DFT results

C vacancy with added 4 H near the interface of SiO2 on the polar faces of 4H-SiC, in the 4H-SiC, 3.8 Å away from interface 1 with SiO2, Si face (0001) by DFT-HSE06 (remark: one site in one model) => total spin moment in charge state 0 0.00 μB